Calculated properties

crystal & space group & theory & remark & calculated minimum direct band gap [eV] \\
\hline
Ba2Nd2Cu2Ti2O11 & P4/mmm & HSE06 hybrid DFT & 4f levels left out & 3.35 \\
vanadium monoxide & P63/mmc & r2SCAN meta-GGA & - & 1.76 \\